Computed values

1. amorphous HfO2 with 6.7 F per nm², reaction F* + MoO2Cl2 → MoO2FCl2* (bound by one of its O in the place of that F), 1.19 nm² cell: r²SCAN+rVV10 (remark: this method missed its lab check on barriers; a lower path may exist; one patch of a glass that a learned potential made; the slab has a lower form) transition-state energy (relative to the separated reactants) -0.35 eV